With r2SCAN+rVV10, we obtain for Ga single atom + V_S(top) in free-standing 1H-MoS2 monolayer (in its adsorbed configuration, reached from the upper face) a shortest Ga-S distance of 3.11 Å.
With r2SCAN+rVV10, we obtain for an α-In2Se3-type monolayer of GaInS3 (S-Ga-S-In-S from the bottom) (the polar form is the one with its fourfold metal below, in the reversed form with its fourfold metal above, on the polar form's lattice) (remark: not checked against measurements) a closest Ga–S contact around 6-coordinate Ga of 2.42 Å, a maximum Ga-S distance for Ga with 6 neighbors of 2.64 Å, a closest In–S contact around 4-coordinate In of 2.39 Å and a maximum In-S distance for In with 4 neighbors of 2.48 Å.